Calculated properties

[G0W0@ωB97X-D3(BJ)//ωB97X-D3(BJ)] gaseous Ga(OiPr), name: isopropoxogallium (remark: not checked against measurements): IE of occupied level 8, numbered from the top with degenerate levels merged = 15.6 eV, IE of occupied level 9, numbered from the top with degenerate levels merged = 16.1 eV, IE of occupied level 10, numbered from the top with degenerate levels merged = 19.3 eV, IE of occupied level 11, numbered from the top with degenerate levels merged = 22.5 eV, IE of occupied level 12, numbered from the top with degenerate levels merged = 24.3 eV, IE of occupied level 13, numbered from the top with degenerate levels merged = 25.7 eV
[G0W0@ωB97X-D3(BJ)//ωB97X-D3(BJ)] gaseous ZnMeCl, name: chloro(methyl)zinc (remark: not checked against measurements): IE of occupied level 8, numbered from the top with degenerate levels merged = 24.2 eV
[G0W0@ωB97X-D3(BJ)//ωB97X-D3(BJ)] gaseous InMe2(acac), name: (acetylacetonato)dimethylindium (remark: not checked against measurements): IE of occupied level 8, numbered from the top with degenerate levels merged = 13.5 eV, IE of occupied level 9, numbered from the top with degenerate levels merged = 13.7 eV, IE of occupied level 10, numbered from the top with degenerate levels merged = 14.3 eV, IE of occupied level 11, numbered from the top with degenerate levels merged = 14.3 eV, IE of occupied level 12, numbered from the top with degenerate levels merged = 14.7 eV, IE of occupied level 13, numbered from the top with degenerate levels merged = 15.1 eV
[G0W0@ωB97X-D3(BJ)//ωB97X-D3(BJ)] gaseous GaCl2(SMe), name: dichloro(methanethiolato)gallium (remark: not checked against measurements): IE of occupied level 8, numbered from the top with degenerate levels merged = 15.4 eV, IE of occupied level 9, numbered from the top with degenerate levels merged = 16.0 eV, IE of occupied level 10, numbered from the top with degenerate levels merged = 20.9 eV, IE of occupied level 11, numbered from the top with degenerate levels merged = 24.6 eV, IE of occupied level 12, numbered from the top with degenerate levels merged = 24.7 eV, IE of occupied level 13, numbered from the top with degenerate levels merged = 25.3 eV
[G0W0@ωB97X-D3(BJ)//ωB97X-D3(BJ)] gaseous InMe3(C2H4), name: (ethylene)trimethylindium (remark: not checked against measurements): IE of occupied level 8, numbered from the top with degenerate levels merged = 20.2 eV, IE of occupied level 9, numbered from the top with degenerate levels merged = 21.1 eV, IE of occupied level 10, numbered from the top with degenerate levels merged = 23.2 eV, IE of occupied level 11, numbered from the top with degenerate levels merged = 23.3 eV, IE of occupied level 12, numbered from the top with degenerate levels merged = 25.3 eV
[G0W0@ωB97X-D3(BJ)//ωB97X-D3(BJ)] gaseous Sb(vinyl)3, name: trivinylantimony (remark: not checked against measurements): IE of occupied level 8, numbered from the top with degenerate levels merged = 15.1 eV, IE of occupied level 9, numbered from the top with degenerate levels merged = 15.6 eV, IE of occupied level 10, numbered from the top with degenerate levels merged = 17.0 eV, IE of occupied level 11, numbered from the top with degenerate levels merged = 18.7 eV, IE of occupied level 12, numbered from the top with degenerate levels merged = 19.6 eV, IE of occupied level 13, numbered from the top with degenerate levels merged = 23.9 eV
[G0W0@ωB97X-D3(BJ)//ωB97X-D3(BJ)] gaseous MgCl(OEt), name: chloro(ethoxo)magnesium (remark: not checked against measurements): IE of occupied level 8, numbered from the top with degenerate levels merged = 20.1 eV, IE of occupied level 9, numbered from the top with degenerate levels merged = 23.7 eV, IE of occupied level 10, numbered from the top with degenerate levels merged = 24.1 eV, IE of occupied level 11, numbered from the top with degenerate levels merged = 29.8 eV
[G0W0@ωB97X-D3(BJ)//ωB97X-D3(BJ)] gaseous SiHMe2Cl, name: chlorodimethylsilane (remark: not checked against measurements): IE of occupied level 8, numbered from the top with degenerate levels merged = 22.7 eV, IE of occupied level 9, numbered from the top with degenerate levels merged = 23.2 eV, IE of occupied level 10, numbered from the top with degenerate levels merged = 25.0 eV